Crystal	Symmetry	Case	Functional	Remark	Result
ordered Zr0.25Ti0.75O2	Cmmm, No. 65	+3% shear strain between [100] and [010]	RPBE	-	directionally averaged hole effective mass (harmonic mean) 3.129 mₑ; elastic strain energy 1.190 meV per atom; shearing stress 1.192 GPa
Zn2Ge3Sn3O8	P4mm, No. 99	-	rev-vdW-DF2	-	directionally averaged hole effective mass (harmonic mean) 1.852 mₑ
MgSn5O6	P4mm, No. 99	+2.4% biaxial strain in the (001) plane	revPBE+D3	-	directionally averaged hole effective mass (harmonic mean) 1.643 mₑ
CaZnBr4	P2/m, No. 10	-	rev-vdW-DF2	-	directionally averaged hole effective mass (harmonic mean) 0.898 mₑ
Pb2Cd3S4Se	Imm2	+0.75% biaxial strain in the (001) plane	GGA-PBEsol	-	directionally averaged hole effective mass (harmonic mean) 0.929 mₑ; elastic strain energy 0.222 meV per atom; average of the two in-plane principal stresses (tension taken as positive) 0.217 GPa
In2Ga2AlN5	C2221	-1% uniaxial strain along [010]	GGA-PBE	doubtful	directionally averaged hole effective mass (harmonic mean) 0.277 mₑ
W2SSe3	-	sheet, +3% uniaxial strain in its plane, at right angles to a shortest lattice vector	PW91	doubtful	directionally averaged hole effective mass (harmonic mean) 0.422 mₑ
InGa3Se2S2	P3m1, No. 156	at 4 GPa	optB86b-vdW	-	directionally averaged hole effective mass (harmonic mean) 0.265 mₑ
InTaCl8	P2, No. 3	-	LAK	doubtful	directionally averaged hole effective mass (harmonic mean) 2.696 mₑ
monoclinic dirubidium molybdate	-	-	GGA-PBE	-	directionally averaged hole effective mass (harmonic mean) 4.182 mₑ
PbZn5S6	P3m1, No. 156	-	LDA (VWN)	-	directionally averaged hole effective mass (harmonic mean) 0.525 mₑ
Sb2SeTe2	-	nanosheet, +3% uniaxial strain along a shortest lattice vector	GGA-PBEsol	-	directionally averaged hole effective mass (harmonic mean) 0.396 mₑ
BaCaC2O6	R-3m, No. 166	-	GGA-PBEsol	-	directionally averaged hole effective mass (harmonic mean) 2.144 mₑ; Hill shear modulus 20.65 GPa; VRH Young's modulus 56.05 GPa; C11 130.2 GPa; C12 50.86 GPa
indium orthophosphate	P3121, No. 152	+4.5% shear strain between [1-100] and [11-20]	GGA-PBEsol	doubtful	directionally averaged hole effective mass (harmonic mean) 3.128 mₑ
PbGeSi2N4O2	P1, No. 1	-	GGA-PBE	-	directionally averaged hole effective mass (harmonic mean) 2.251 mₑ
BaHgO2	R-3m, No. 166	+2.4% uniaxial strain along [1-100], other dimensions held	LDA	doubtful	directionally averaged hole effective mass (harmonic mean) 1.191 mₑ
MgHf2O5	Cmcm, No. 63	-	GGA-PBE	doubtful	directionally averaged hole effective mass (harmonic mean) 1.020 mₑ
NaNbO3	R3c	-	r²SCAN	doubtful	directionally averaged hole effective mass (harmonic mean) 3.363 mₑ
Ga2AlBAs4	Pm, No. 6	-1.5% uniaxial strain along [100]	GGA-PBE	-	directionally averaged hole effective mass (harmonic mean) 0.130 mₑ; elastic strain energy 1.485 meV per atom; σ_uniaxial (tensile > 0) -1.450 GPa
MgZnO2	P3m1	-	GGA-PBE	doubtful	directionally averaged hole effective mass (harmonic mean) 0.764 mₑ
ordered Si0.75Ge0.25O2	C2, No. 5	+3.38% shear strain between [010] and [001]	GGA-PBEsol	doubtful	directionally averaged hole effective mass (harmonic mean) 2.551 mₑ
indium(II) selenide	-	nanosheet, +2% biaxial strain in its plane	LDA	doubtful	directionally averaged hole effective mass (harmonic mean) 2.593 mₑ
Bi2GaSbTe6	-	nanosheet	r²SCAN	-	directionally averaged hole effective mass (harmonic mean) 0.438 mₑ
Mg2PbZnTe4	R3m	on the lattice of Mg2HgZnTe4	GGA-PBE	-	directionally averaged hole effective mass (harmonic mean) 0.823 mₑ